Computed values

Crystal; Space group; Case; Functional; Remark; Result
Si0.5Ge0.5(100) p(2×2) buckled-dimer surface with 13.1 O atoms nm⁻² adsorbed on the initially clean surface; -; reaction H2O(g) → O(surface) + H2(g), surface area of 1.23 nm² per cell; RPBE//r2SCAN+rVV10; "r2SCAN+rVV10 missed its lab check on metals; a rebuilt layer, which a real surface needn't reach; one random arrangement of the alloy"; mean reaction energy (from zero up to this coverage) -1.21 eV
baddeleyite (ZrO2); -; iridium replacing zirconium (Ir_Zr), charge -2, spin 1/2, about C1 symmetry, nucleus: Ir with 4 O at 1.93 to 2.07 Å and 1 Zr at 2.83 Å, part of the defect and with the most spin; PBEsol on HSE06 geometries; this charge is never the stable one; net spin on the atom (in its Voronoi cell) 0.753 electrons
amorphous SiO2 with 4.1 OH/nm²; -; "band of the Si-C stretch of C bonded to two C and Si (mixed with the C-C stretch of CH bonded to two C; bend of CH bonded to two C; one mode per cell) at the reacting site after the step O-H* + SiPh(OMe)3 → O-SiPh(OMe)2* + MeOH, in-plane cell area of 1.5 nm²"; r2SCAN+rVV10; "one small patch, and a learned potential made the glass; the product may have lower forms"; "mean length of the stretching bonds 1.833 Å; Cartesian force constant between the bond's two atoms (along the bond) 16.8 eV/Å²; share of the named motion in the band 33 %"
amorphous In-Zn oxide (In:Zn = 1:2); -; "O atom (bonded to 3 Zn; 1.52 Å from the defect) at interstitial H (charge +1; as a hydroxyl; nearest metals Zn at 2.3 Å, Zn at 2.4 Å, Zn at 2.6 Å, Zn at 2.6 Å and Zn at 2.6 Å)"; DFT (r2SCAN); "not checked against measurements; a learned potential made the glass; without the cell's charged background, about 0.2 eV higher per unit of positive charge; with the core hole its sign may differ"; "initial-state O 1s binding-energy shift (relative to its element's mean in the defect-free film) 0.26 eV; initial-state O 1s binding-energy shift (relative to the same atom without the defect) 0.65 eV"
bulk α (corundum, R-3c) Ga2O3; -; -; one-shot HSE06 on r2SCAN+rVV10 orbitals and geometries; not checked against measurements; energy relative to the bulk β (C2/m) phase 72.4 meV per cation
Ni2Al3; P-3m1; Hf on Al's site, the lowest of the inequivalent sites, rich limits set by the pure elements or spontaneous vacancies, ignoring other compounds; optB86b-vdW on r2SCAN geometries; not checked against measurements; "solution energy (Ni-rich, Hf from bulk Hf) -0.04 eV; solution energy (Al-rich, Hf from bulk Hf) 0.99 eV"
fcc Cu Σ9 (114)[1-10] symmetrical tilt grain boundary with P impurity; -; most favorable segregation site, 1 solute per 1.08 nm²; DFT (r2SCAN); -; "shortest P-Cu distance from the solute 2.37 Å; Bader charge of the P solute -0.55 e; Voronoi volume of the P solute 11.3 Å³"
AlTa2C; No. 194; fluorine in an interstitial position (F_i), lowest-energy site, F coordinated by 3 Al and 2 Ta, relative to gas-phase F2; r2SCAN+rVV10 on rescaled r2SCAN geometries; not checked against measurements; "solution energy (without zero-point energy) -2.47 eV; solution energy (with zero-point energy from r2SCAN) -2.46 eV"